DFT results

1. tetragonal CuAl<sub>2</sub> (I4/mcm), randomly distributed substitutional Ge on Al sites, c = 11.9/100 per lattice site, or 18% relative to Al sites only: PBEsol typical distance from Ge to the nearest Ge 3.13 Å, typical distance from Ge to the nearest Cu 2.55 Å, typical distance from Ge to the nearest Al 2.63 Å, typical distance from Cu to the nearest Cu 2.44 Å, typical distance from Cu to the nearest Al 2.54 Å, typical distance from Al to the nearest Al 2.72 Å